ZrSnPtS6 [P3m1, no. 156], (0001) in-plane biaxial strain of +1%, no out-of-plane cell relaxation | rev-vdW-DF2 | directionally averaged hole effective mass (harmonic mean): 1.475 m0 | E_strain: 2.129 meV atom⁻¹ | mean in-plane normal stress in the tension-positive convention: 1.783 GPa
Fr4K2ICl5 [P-3m1, no. 164] | SCAN+rVV10 | directionally averaged hole effective mass (harmonic mean): 1.845 m0
Tl2CuAuI6 [I4/mmm, no. 139] | TASK | directionally averaged hole effective mass (harmonic mean): 0.277 m0
NaNbWO6 [P-42_1m, no. 113] | GLLB-SC | directionally averaged hole effective mass (harmonic mean): 3.998 m0
CSe2 [Pbcn, no. 60], external pressure of 6 GPa | LDA (remark: doubtful) | directionally averaged hole effective mass (harmonic mean): 0.383 m0
C3H5NS2 [P-1, no. 2], external pressure of 1.5 GPa | r²SCAN+D3(BJ) | directionally averaged hole effective mass (harmonic mean): 1.090 m0
Ba2Sr2SnGeS8 [Pm, no. 6] | PBEsol | directionally averaged hole effective mass (harmonic mean): 0.534 m0
Pd3Nb2S8 [P-3m1, no. 164] | r²SCAN+SOC (remark: doubtful) | directionally averaged hole effective mass (harmonic mean): 2.737 m0
BaMg2GaO4F [I4/mcm, no. 140] | r2SCAN (remark: doubtful) | directionally averaged hole effective mass (harmonic mean): 2.352 m0
wolframite-type GaTaO4 [P2/c] | PBEsol (remark: doubtful) | directionally averaged hole effective mass (harmonic mean): 2.073 m0
BiPb2NbO6 [Amm2, no. 38] | r2SCAN | directionally averaged hole effective mass (harmonic mean): 0.654 m0
Zn8SSe7 [P3m1] | mBJ | directionally averaged hole effective mass (harmonic mean): 0.539 m0
Ge4RuP4 [P1, no. 1] | MVS | directionally averaged hole effective mass (harmonic mean): 0.983 m0
S [R-3, no. 148], external pressure of 1.5 GPa | EV93 | directionally averaged hole effective mass (harmonic mean): 2.723 m0
C6H4INO2 [P-1, no. 2], external pressure of 1.5 GPa | LDA | directionally averaged hole effective mass (harmonic mean): 1.481 m0
In2O3 [C2/m] | MS2 | directionally averaged hole effective mass (harmonic mean): 1.202 m0
K2TeI2Br2 [Pmmn, no. 59] | r2SCAN (remark: doubtful) | directionally averaged hole effective mass (harmonic mean): 3.326 m0
Hg2Zn4S3Se3 [P3m1, no. 156] | GLLB-SC | directionally averaged hole effective mass (harmonic mean): 0.286 m0
MgCdZnSe3 [P6_3mc, no. 186] | GLLB-SC | directionally averaged hole effective mass (harmonic mean): 0.538 m0
C5H5FBrN [P2_1/m, no. 11] | HSE06+D3 (remark: doubtful) | directionally averaged hole effective mass (harmonic mean): 2.603 m0
GaAl4As2Sb3 [I-4m2, no. 119], -0.5% (001) biaxial strain | AK13 | directionally averaged hole effective mass (harmonic mean): 0.264 m0
MgLa2GeO6 [R-3], -3% biaxial strain in the (0001) plane, other dimensions held | PBEsol (remark: doubtful) | directionally averaged hole effective mass (harmonic mean): 1.681 m0
YGeTaO6 [P312, no. 149], -1% (0001) biaxial strain | HSE06 (remark: doubtful) | directionally averaged hole effective mass (harmonic mean): 2.076 m0
Ba2SrCaTe4 [P2/m, no. 10] | N12 | directionally averaged hole effective mass (harmonic mean): 0.366 m0 | Hill shear modulus: 18.71 GPa | E_Hill: 47.01 GPa | Poisson's ratio from the Hill-averaged bulk and shear moduli: 0.257 | longitudinal acoustic velocity (polycrystalline average): 3.391 km s⁻¹